According to HSE06 hybrid DFT, a nickel-on-iridium substitution in IrMg4PtSn2 (P-6m2, #187) (site fraction 1/4) (remark: doubtful: it includes the strain energy of another functional's geometry) has a ΔE_sub of 1.14 eV.
At the SCAN+rVV10 level, a nickel-on-silver substitution in AgCdLaP2 (P3m1, #156) (site fraction 1/9) (remark: doubtful: it includes the strain energy of another functional's geometry) shows a ΔE_sub of 0.40 eV.